Simulation summary

## wurtzite GaN [P63mc], Si on Ga's site next to interstitial N, charge +1, spin 1/2, about Cs symmetry, nucleus: N with 4 Ga at 1.92 to 1.95 Å, 2.85 Å from the atom with the most spin, mean of 2 alike
DFT-HSE06 results
PAW-sphere p spin population of the atom: 0.015 electrons

## rutile SnO2 [P42/mnm], P on O's site, charge +3, P relaxed off the site, like an interstitial beside a vacancy
DFT-HSE06 results
distance r(P–O) to the 3rd nearest of the O atoms adjacent to P or to its site before relaxation: 3.73 Å
k_stretch(P–O) for the 3rd closest O to P among those adjacent to it or to its initial site: -0.7 eV/Å²

## monoclinic ZrO2 [P21/c], Ta on Zr's site next to interstitial H, in its lowest form at each charge
DFT-r2SCAN results
remark: one charge would lose its carrier to a band; not checked against measurements
E(0/-1) - E_VBM: 4.18 eV
pressure coefficient of the energy separation from the VBM up to the (0/-1) level: 21 meV/GPa
pressure coefficient of the (0/-1) transition level relative to the conduction band, as depth below the CBM: -20 meV/GPa

## H interstitial in amorphous In-W-O (In:W = 5:1), 165-atom sample no. 1
HSE06 (relaxed in HSE06) + transition-state theory with r2SCAN prefactors results
remark: a learned potential made the glass; the activation energy is too high, to judge by measurements on In-Ga-Zn oxides
lg(D / cm² s⁻¹) at 100 °C for q = +1: -19.0
lg(D / cm² s⁻¹) at 200 °C for q = +1: -15.3
lg(D / cm² s⁻¹) at 300 °C for q = +1: -12.8
lg(D / cm² s⁻¹) at 400 °C for q = +1: -11.1

## In-Ga-Zn oxide (amorphous, 2:1:2 metal atomic ratio), O atom (bonded to 1 In, 1 Ga and 2 Zn at 1.80 to 2.23 Å), defect-free, quenched sample 6
LAK on r2SCAN geometries results
remark: such values missed their lab check; a learned potential made the glass
oxygen-17 quadrupolar coupling C_Q: -2.49 MHz

## InN (P63mc) with Te on 1.39% of the N sites (4.5×10²⁰ cm⁻³), periodic array of neutral dopants, at the undoped r2SCAN lattice, no spin-orbit coupling
LAK on r2SCAN geometries results
remark: not checked against measurements
valence-band shift ΔEv relative to the undoped crystal, aligned at the host cores: -0.005 eV
unfolded spectral weight of the valence band maximum: 97 %
Te contribution to the valence band maximum: 1.3 %
CBM shift upon doping, with host-core alignment: 0.002 eV
spectral weight retained by the conduction band edge: 98 %
Te character of the CBM: 0.5 %

## rutile (TiO2), Hg on the Ti site (Hg_Ti), net spin 0 μB at charge +2 and 1 μB at charge +1
DFT-HSE06 results
remark: one charge is never the lowest (negative U); depends on the cell's size; such values missed their lab check
structural relaxation energy of the q = +2 state from the atomic positions of the q = +1 state: 0.94 eV
electron–phonon coupling strength (Huang–Rhys factor) in charge state +2, from the geometry of charge state +1: 20
1D effective phonon energy ħΩ, charge +2, +2/+1 CCD: 40 meV
structural relaxation energy of the q = +1 state from the atomic positions of the q = +2 state: 1.08 eV
electron–phonon coupling strength (Huang–Rhys factor) in charge state +1, from the geometry of charge state +2: 23
1D effective phonon energy ħΩ, charge +1, +2/+1 CCD: 41 meV

## amorphous In-Ga-Zn oxide (In:Ga:Zn = 3:2:1), O atom (of a hydroxyl; neighbours In at 2.17 Å (which has 6 O), In at 2.19 Å (6 O), In at 2.34 Å (5 O); H at 0.992 Å; 0.99 Å from the defect) at interstitial H (charge -1; as a hydroxyl; nearest metals In at 2.5 Å, In at 2.6 Å, Ga at 2.6 Å, In at 2.6 Å and In at 2.8 Å)
LAK ΔSCF on r2SCAN geometries results
remark: a learned potential made the glass; it may ionize in a larger cell; metals trap two of the electrons, and in HSE06 such forms are almost never as stable as charge +1; without the cell's charged background, about 0.2 eV higher per unit of positive charge
O 1s XPS binding energy shift vs. the mean over O atoms in the defect-free film: 1.10 eV

## single Rh_Si defect 1.5 Å beneath the Si-terminated IrSi(011) surface, axes b < a < c
rev-vdW-DF2 results
remark: this method missed its lab check on pure metals; a whole plane shifted sideways, so it may depend on the slab's size
Rh-for-Si substitution energy vs. solid rhodium and silicon: 2.53 eV

## oxygen vacancy (V_O) close to the interface of arsenic-terminated In0.5Ga0.5As(001) with Al2O3, 1.3 Å into the amorphous Al2O3 from interface 2, the lower As-terminated (001) face of In0.5Ga0.5As against Al2O3, at a site bonded to 3 Al
DFT-HSE06 results
remark: one site in one model; includes a wider rearrangement of the stack; not converged with the cell's size; a lower structure may be missing; this method missed its lab check
defect effective U parameter centered on charge state +1: -1.60 eV

## α-cristobalite SiO2 (101) with silanol number αOH = 4.9 nm⁻² (single silanols), Ge atom (in C8H24GeO2SbSi2; bonded to 2 O and Sb, and to O of the surface) of the adsorbed product of the step O-Ge(OMe)3* + Sb(SiMe3)3 → O-Ge(OMe)2(Sb(SiMe3)2)* + SiMe3(OMe) (earlier: Ge(OMe)4 binds at O-H and loses OMe as MeOH), coverage 0.61 per nm²
r2SCAN ΔSCF on r2SCAN+rVV10 geometries results
remark: not checked against measurements; a 3p hole stands in for the 3d one; the product may have lower forms; less sure, as electrons probably drifted into a level that the hole pulls down
core-level Ge 3d5/2 binding-energy shift (relative to Ge bonded to 4 O in gaseous Ge(OMe)4): -0.39 eV
final-state (screening) part of the Ge 3d5/2 shift (relative to Ge bonded to 4 O in gaseous Ge(OMe)4): -1.30 eV

## cubic InP [F-43m], Ti on the In site (Ti_In), net spin 0 μB at charge +1 and 1 μB at charge 0
DFT-r2SCAN results
remark: such values missed their lab check
structural relaxation energy of the q = +1 state from the atomic positions of the q = 0 state: 0.14 eV
electron–phonon coupling strength (Huang–Rhys factor) in charge state +1, from the geometry of charge state 0: 5.7
1D effective phonon energy ħΩ, charge +1, +1/0 CCD: 23 meV
structural relaxation energy of the q = 0 state from the atomic positions of the q = +1 state: 0.14 eV
electron–phonon coupling strength (Huang–Rhys factor) in charge state 0, from the geometry of charge state +1: 5.6
1D effective phonon energy ħΩ, charge 0, +1/0 CCD: 23 meV